Simulation summary

r2SCAN+U predicts that the (112) surface of NiSeO4 (Cmcm) (ending in O over O) has a moment within spheres of topmost atoms (Ni) of 1.68 μB.

r2SCAN gives orthorhombic VMn2NiP2(010) (#26) (outermost layer Mn, subsurface P) a moment within spheres of topmost atoms (Mn) of 3.59 μB and a moment within spheres of topmost atoms (V) of 1.58 μB.

r2SCAN gives the (101) surface of UPb (I41/amd) (ending in U over Pb) a moment within spheres of topmost atoms (U) of 2.38 μB.

r2SCAN predicts that the (101) surface of MnPd5S (P4/mmm) (ending in half a plane of Pd over Pd and Pd) has a moment within spheres of topmost atoms (Mn) of 4.27 μB.

r2SCAN predicts that monoclinic MnNb2Se4(20-1) (#12) (outermost layer Se, subsurface Se and Nb) has a moment within spheres of topmost atoms (Mn) of 4.29 μB.

r2SCAN gives orthorhombic Ti3Rh2Pt(131) (#65) (outermost layer Ti3Rh2Pt, subsurface Ti3Rh2Pt) a moment within spheres of topmost atoms (Ti) of 0.29 μB.

r2SCAN predicts that the (100) surface of YbPO4 (I41/amd) (ending in O over YbPO2) has a moment within spheres of topmost atoms (Yb) of 0.92 μB.

r2SCAN+rVV10 predicts that monoclinic C14H9CuNO5(100) (#4) (outermost layer H (out of C3H3), subsurface H (out of CH), 2 C (out of C3H2), H, CH2 (out of C3H2), N, C, C (out of CH), C3H2 (out of C3H3) and C) has a moment within spheres of topmost atoms (Cu) of 0.69 μB.

r2SCAN+U predicts that orthorhombic BiCrO3(010) (#62) (outermost layer a half-occupied layer of BiO, subsurface O) has a moment within spheres of topmost atoms (Cr) of 2.34 μB.

r2SCAN+U gives monoclinic VB2O4(010) (#15) (outermost layer VO2, subsurface 2 B) a moment within spheres of topmost atoms (V) of 2.14 μB.

r2SCAN gives tetragonal SmMnSi(001) (#129) (outermost layer Sm, subsurface Si) (remark: 4f moments left out) a moment within spheres of topmost atoms (Mn) of 3.50 μB.

r2SCAN+U predicts that the (100) surface of LaMoO4 (Cmcm) (ending in LaMoO4 over LaMoO4) has a moment within spheres of topmost atoms (Mo) of 0.39 μB.

r2SCAN+U gives the (001) surface of CrSb(PO4)2 (P21/m) (ending in O over P) a moment within spheres of topmost atoms (Cr) of 2.41 μB.

r2SCAN gives monoclinic Pu3Si2(100) (#14) (outermost layer Si, subsurface Pu) a moment within spheres of topmost atoms (Pu) of 5.09 μB.

r2SCAN predicts that orthorhombic KCuNpS3(010) (#63) (outermost layer K, subsurface 2 S) has a moment within spheres of topmost atoms (Np) of 2.95 μB.

r2SCAN+U gives DyFeO3 orthoferrite(100) (outermost layer 2 O, subsurface Dy) (remark: 4f moments left out) a moment within spheres of topmost atoms (Fe) of 3.77 μB.